Simulation summary

MnSnF4 (P-1), (1-10) face, top layer half a plane of Sn2F2, then F; r²SCAN+U; atom-projected moment m of the Mn atoms closest to the surface 4.18 μ_B
Ba2VS4 (P21/m), (10-1) face, top layer Ba, then S; r²SCAN+rVV10; atom-projected moment m of the V atoms closest to the surface 0.82 μ_B
Sc5Si2Te (I4/mcm), (101) face, top layer half a plane of Sc, then Sc and Si; r2SCAN meta-GGA; atom-projected moment m of the Sc atoms closest to the surface 0.61 μ_B
Ba3MnSb2O9 (C2/c), (001) face, top layer half a plane of Mn, then O; r²SCAN+U; atom-projected moment m of the Mn atoms closest to the surface 3.81 μ_B
YVOSe2 (C2/m), (001) face, top layer half a plane of V, then Se; r2SCAN meta-GGA; atom-projected moment m of the V atoms closest to the surface 1.77 μ_B
CrGeSbO6 (P42nm), (100) face, top layer 3 O, then CrGeSb; r²SCAN+U; atom-projected moment m of the Cr atoms closest to the surface 2.34 μ_B
Co2FeAl (P4/mmm), (100) surface, ending in half a plane of Co over FeAl; r2SCAN meta-GGA; atom-projected moment m of the Co atoms closest to the surface 2.04 μ_B; atom-projected moment m of the Fe atoms closest to the surface 3.12 μ_B
MgIrAsO6 (P-31c), (0001) face, top layer half a plane of Mg, then 3 O; r2SCAN meta-GGA; atom-projected moment m of the Ir atoms closest to the surface 0.73 μ_B
ZnMnSiO4 (Cmcm), (110) face, top layer half a plane of Mn, then 3 O; r²SCAN+U; atom-projected moment m of the Mn atoms closest to the surface 3.90 μ_B
CeMnSi2 (Cmcm), (150) surface, ending in Mn over 2 Si; r2SCAN meta-GGA; atom-projected moment m of the Mn atoms closest to the surface 3.83 μ_B; atom-projected moment m of the Ce atoms closest to the surface 0.96 μ_B
CaMgNi4 (F-43m), (100) face, top layer half a plane of Ca, then 2 Ni; r2SCAN meta-GGA; atom-projected moment m of the Ni atoms closest to the surface 0.51 μ_B
Gd6MoO12 (R-3), (21-34) face, top layer GdO2, then Gd4MoO8; r2SCAN meta-GGA; atom-projected moment m of the Gd atoms closest to the surface 6.80 μ_B
Eu2Rh5B4 (Fmmm), (010) face, top layer half a plane of Eu2Rh, then 2 B; r2SCAN meta-GGA; atom-projected moment m of the Eu atoms closest to the surface 6.88 μ_B
MnV4Se8 (F-43m), (100) face, top layer 2 Se, then 2 Se and 2 V; r2SCAN meta-GGA; atom-projected moment m of the V atoms closest to the surface 1.41 μ_B; atom-projected moment m of the Mn atoms closest to the surface 4.18 μ_B
Rb2NbF6 (P-3m1), (01-11) surface, ending in 2 F over F; r2SCAN meta-GGA; atom-projected moment m of the Nb atoms closest to the surface 0.47 μ_B
hexagonal GdInO3, (10-10) face, top layer O, then GdInO, O and GdInO3; r2SCAN meta-GGA; atom-projected moment m of the Gd atoms closest to the surface 6.83 μ_B
FeIn(BO3)2 (R-3), (01-12) surface, ending in half a plane of B2O2 over 2 O; r²SCAN+U; atom-projected moment m of the Fe atoms closest to the surface 3.90 μ_B
Ag2VO(P2O7) (P21/c), (011) surface, ending in Ag (out of Ag2O) over half a plane of O, half a plane of O, AgO (out of Ag2O) and O; r²SCAN+U; atom-projected moment m of the V atoms closest to the surface 0.74 μ_B
UMn2 (Fd-3m), (100) surface, ending in half a plane of Mn over U; r2SCAN meta-GGA; atom-projected moment m of the Mn atoms closest to the surface 1.04 μ_B; atom-projected moment m of the U atoms closest to the surface 2.19 μ_B
CuMnCrO4 (Imma), (011) face, top layer half a plane of Mn, then Cu; r2SCAN meta-GGA; atom-projected moment m of the Mn atoms closest to the surface 3.77 μ_B
CrSn2 (Fddd), (011) face, top layer Sn, then Cr; r2SCAN meta-GGA; atom-projected moment m of the Cr atoms closest to the surface 3.44 μ_B
CoPd2Pt2 (I4/mmm), (101) face, top layer half a plane of Co, then Pd; r2SCAN meta-GGA; atom-projected moment m of the Co atoms closest to the surface 2.25 μ_B; atom-projected moment m of the Pt atoms closest to the surface 0.40 μ_B
CaMnSi2O6 (C2/c), (11-1) face, top layer CaO, then Si; r²SCAN+U; atom-projected moment m of the Mn atoms closest to the surface 4.12 μ_B
EuRhSi3 (I4mm), (100) face, top layer EuRhSi3, then EuRhSi3; r2SCAN meta-GGA; atom-projected moment m of the Eu atoms closest to the surface 6.79 μ_B
L21 Rh2MnGe, (111) face, top layer half a plane of Mn, then Rh; r2SCAN meta-GGA; atom-projected moment m of the Mn atoms closest to the surface 4.19 μ_B; atom-projected moment m of the Rh atoms closest to the surface 0.15 μ_B
Ni2Pt (C2/m), (100) face, top layer NiPt, then 2 Ni; r2SCAN meta-GGA; atom-projected moment m of the Ni atoms closest to the surface 1.09 μ_B; atom-projected moment m of the Pt atoms closest to the surface 0.37 μ_B
SrZnNi(PO4)2 (P-1), (010) face, top layer Zn, then O, O, O, P and O; r²SCAN+U; atom-projected moment m of the Ni atoms closest to the surface 1.66 μ_B
C9H4FeN2O4 (P21/c), (10-2) surface, ending in OH over H; r²SCAN+rVV10; atom-projected moment m of the Fe atoms closest to the surface 3.33 μ_B
Co5Ge3 (Cmmm), (110) surface, ending in half a plane of CoGe over Co; r2SCAN meta-GGA; atom-projected moment m of the Co atoms closest to the surface 1.70 μ_B
Bi2RuO6 (C2/m), (20-1) surface, ending in O over O, O and RuO; r2SCAN meta-GGA; atom-projected moment m of the Ru atoms closest to the surface 0.27 μ_B
Fe2Al (P-3m1), (10-10) face, top layer half a plane of Al, then Fe; r2SCAN meta-GGA; atom-projected moment m of the Fe atoms closest to the surface 2.88 μ_B
TbCo4B (P6/mmm), (10-11) surface, ending in half a plane of Tb over Co; r2SCAN meta-GGA (remark: 4f moments left out); atom-projected moment m of the Co atoms closest to the surface 1.89 μ_B